We ran r2SCAN on MgCr4S8 (space group F-43m) and found that its absorptive part of the interband relative permittivity at 3 eV is 8.4 and its absorptive part of the interband relative permittivity at 5 eV is 7.0.

When CaIrO3 (space group P6_322, No. 182) is calculated with r2SCAN, the absorptive part of the interband relative permittivity at 0.5 eV is 1.2, the absorptive part of the interband relative permittivity at 0.75 eV is 0.26, the absorptive part of the interband relative permittivity at 1 eV is 0.10, the absorptive part of the interband relative permittivity at 1.25 eV is 0.07, the absorptive part of the interband relative permittivity at 1.5 eV is 0.06 and the absorptive part of the interband relative permittivity at 2 eV is 0.03.

When Ba4BiAs2 (space group I-42d, No. 122) is calculated with r2SCAN+rVV10, the absorptive part of the interband relative permittivity at 0.5 eV is 18, the absorptive part of the interband relative permittivity at 0.75 eV is 11, the absorptive part of the interband relative permittivity at 1 eV is 4.6, the absorptive part of the interband relative permittivity at 1.25 eV is 1.3, the absorptive part of the interband relative permittivity at 1.5 eV is 0.70 and the absorptive part of the interband relative permittivity at 2 eV is 3.6.

When BaSr2Pt7B2 (space group R-3m) is calculated with r2SCAN, the absorptive part of the interband relative permittivity at 3 eV is 9.6 and the absorptive part of the interband relative permittivity at 5 eV is 6.4.

When Nb2IrSe6 (space group C2/m) is calculated with r2SCAN+rVV10, the absorptive part of the interband relative permittivity at 0.5 eV is 7.2, the absorptive part of the interband relative permittivity at 0.75 eV is 2.6, the absorptive part of the interband relative permittivity at 1 eV is 4.2, the absorptive part of the interband relative permittivity at 1.25 eV is 5.6, the absorptive part of the interband relative permittivity at 1.5 eV is 5.9 and the absorptive part of the interband relative permittivity at 2 eV is 6.4.

We ran r2SCAN on body-centered tetragonal Pa and found that its absorptive part of the interband relative permittivity at 3 eV is 21 and its absorptive part of the interband relative permittivity at 5 eV is 12.

When PdAlO2 (space group R-3m, No. 166) is calculated with r2SCAN, the absorptive part of the interband relative permittivity at 3 eV is 3.6 and the absorptive part of the interband relative permittivity at 5 eV is 3.8.

When MgPdZn4 (space group F-43m, No. 216) is calculated with r2SCAN, the absorptive part of the interband relative permittivity at 3 eV is 19 and the absorptive part of the interband relative permittivity at 5 eV is 6.4.

When Au9In4 (space group P-43m) is calculated with r2SCAN, the absorptive part of the interband relative permittivity at 3 eV is 7.7 and the absorptive part of the interband relative permittivity at 5 eV is 4.1.

We ran r2SCAN on RhZn3 (space group Pmmn, No. 59) and found that its absorptive part of the interband relative permittivity at 3 eV is 9.7 and its absorptive part of the interband relative permittivity at 5 eV is 7.6.

We ran r2SCAN on ordered Mg0.625Zn0.375 (space group I4/mcm, No. 140) and found that its absorptive part of the interband relative permittivity at 3 eV is 4.2 and its absorptive part of the interband relative permittivity at 5 eV is 1.1.

We ran r2SCAN on Sc2Ni2Zn3 (space group C2/m, No. 12) and found that its absorptive part of the interband relative permittivity at 3 eV is 13 and its absorptive part of the interband relative permittivity at 5 eV is 6.9.

We ran r2SCAN on Ba3Pd2Sn7 (space group Cmmm, No. 65) and found that its absorptive part of the interband relative permittivity at 3 eV is 12 and its absorptive part of the interband relative permittivity at 5 eV is 5.4.

When PdSiTe4 (space group Cmc21) is calculated with r2SCAN+rVV10, the absorptive part of the interband relative permittivity at 3 eV is 13 and the absorptive part of the interband relative permittivity at 5 eV is 6.9.

When Ca2Mg3Ga4 (space group Cmce, No. 64) is calculated with r2SCAN, the absorptive part of the interband relative permittivity at 0.5 eV is 83, the absorptive part of the interband relative permittivity at 0.75 eV is 62, the absorptive part of the interband relative permittivity at 1 eV is 55, the absorptive part of the interband relative permittivity at 1.25 eV is 41, the absorptive part of the interband relative permittivity at 1.5 eV is 34 and the absorptive part of the interband relative permittivity at 2 eV is 22.

We ran r2SCAN+rVV10 on BaMo6Te6 (space group P-6, No. 174) and found that its absorptive part of the interband relative permittivity at 3 eV is 15 and its absorptive part of the interband relative permittivity at 5 eV is 11.

When Sc2MoRh5B2 (space group P4/mbm, No. 127) is calculated with r2SCAN, the absorptive part of the interband relative permittivity at 3 eV is 23 and the absorptive part of the interband relative permittivity at 5 eV is 12.

We ran r2SCAN on V3W2Mo3 (space group Immm, No. 71) and found that its absorptive part of the interband relative permittivity at 0.5 eV is 93, its absorptive part of the interband relative permittivity at 0.75 eV is 52, its absorptive part of the interband relative permittivity at 1 eV is 42, its absorptive part of the interband relative permittivity at 1.25 eV is 39, its absorptive part of the interband relative permittivity at 1.5 eV is 33 and its absorptive part of the interband relative permittivity at 2 eV is 27.

When La2CuAg (space group Pmc2_1, No. 26) is calculated with r2SCAN, the absorptive part of the interband relative permittivity at 3 eV is 6.6 and the absorptive part of the interband relative permittivity at 5 eV is 4.3.

We ran r2SCAN on PtCu2Zn (space group Pmmn) and found that its absorptive part of the interband relative permittivity at 0.5 eV is 99, its absorptive part of the interband relative permittivity at 0.75 eV is 50, its absorptive part of the interband relative permittivity at 1 eV is 23, its absorptive part of the interband relative permittivity at 1.25 eV is 16, its absorptive part of the interband relative permittivity at 1.5 eV is 14 and its absorptive part of the interband relative permittivity at 2 eV is 17.

When Hf4GaAlC2 (space group P-6m2) is calculated with r2SCAN, the absorptive part of the interband relative permittivity at 0.5 eV is 26, the absorptive part of the interband relative permittivity at 0.75 eV is 19, the absorptive part of the interband relative permittivity at 1 eV is 18, the absorptive part of the interband relative permittivity at 1.25 eV is 16, the absorptive part of the interband relative permittivity at 1.5 eV is 18 and the absorptive part of the interband relative permittivity at 2 eV is 16.

We ran r2SCAN on Au5In6 (space group C2/m, No. 12) and found that its absorptive part of the interband relative permittivity at 0.5 eV is 162, its absorptive part of the interband relative permittivity at 0.75 eV is 101, its absorptive part of the interband relative permittivity at 1 eV is 53, its absorptive part of the interband relative permittivity at 1.25 eV is 38, its absorptive part of the interband relative permittivity at 1.5 eV is 27 and its absorptive part of the interband relative permittivity at 2 eV is 17.

We ran r2SCAN on La3Pd4Zn4 (space group C2/m, No. 12) and found that its absorptive part of the interband relative permittivity at 3 eV is 9.3 and its absorptive part of the interband relative permittivity at 5 eV is 4.6.

We ran r2SCAN on Ni9SnSb2 (space group P4/mmm, No. 123) and found that its absorptive part of the interband relative permittivity at 0.5 eV is 21, its absorptive part of the interband relative permittivity at 0.75 eV is 26, its absorptive part of the interband relative permittivity at 1 eV is 57, its absorptive part of the interband relative permittivity at 1.25 eV is 56, its absorptive part of the interband relative permittivity at 1.5 eV is 42 and its absorptive part of the interband relative permittivity at 2 eV is 18.